Simulation summary

r2SCAN+rVV10 gives a free-standing (010) film of 6 cation layers cut from polar orthorhombic (Pca21) HfO2 (polar axis c, 2×1 cell, bare, doped with 2 Gd for Hf and 1 O vacancy per 53 Å² cell, dopants in the outermost cation layer at the face with the higher vacuum level before doping) (remark: not checked against measurements) an E_sol (from bixbyite Gd2O3, releasing m-HfO2) of -0.289 eV per Gd and a Δ(ΔE_vac) on doping (higher minus lower vacuum-level face of the undoped film) of -1.89 eV.
r2SCAN on r2SCAN+rVV10 geometries gives a free-standing (001) film of 6 cation layers cut from monoclinic (P21/c) Hf0.5Zr0.5O2 (Hf and Zr in alternate planes, 2×1 cell, bare, doped with 2 Gd for Hf and 1 O vacancy per 53 Å² cell, dopants in the second cation layer at the face with the lower vacuum level before doping) (remark: not checked against measurements; includes a lasting rearrangement of the host) an E_sol (from bixbyite Gd2O3, releasing m-HfO2) of 0.556 eV per Gd and a Δ(ΔE_vac) on doping (higher minus lower vacuum-level face of the undoped film) of 0.58 eV.
PBEsol on r2SCAN+rVV10 geometries predicts that an unsupported (101) thin film of I41/amd anatase TiO2 with a thickness of 6 metal-atom layers (2×1 cell, bare, 2 Gd on Ti sites and 1 O vacancy per 39 Å² cell, dopants in the outermost cation layer) (remark: not checked against measurements) has a solution energy (taking up bixbyite Gd2O3 and giving off rutile TiO2) of 0.678 eV per Gd and a vacuum-level offset of the doped film minus that of the undoped film (dopant-side face relative to the opposite face) of -1.30 eV.